Simulation summary

RuIrO4 (space group P-421m, No. 113), Al incorporated on the Ru sublattice, sublattice concentration 1/4 by r2SCAN meta-GGA => lattice constant a 4.481 Å, lattice constant c 6.219 Å, mean distance from the doped site to its 6 nearest neighbours 1.911 Å, change in volume per atom -1.730 %
ZrTiS3Se (space group P3m1, No. 156), As incorporated on the S sublattice (site 2 of 3), sublattice concentration 1/12 by r2SCAN+D3(BJ) => lattice constant a 3.567 Å, lattice constant c 11.62 Å, mean distance from the doped site to its 3 nearest neighbours 2.650 Å, change in volume per atom -0.872 %